First-principles data

Q: What does AM05 give for rock-salt LaN?
A: The a-axis length is 5.254 Å.
Measurements on it find a = 5.3 Å (NaCl type).

Q: What does HSE06+D3 give for perovskite ZrBaS$_{3}$?
A: The high-frequency relative permittivity is 7.72.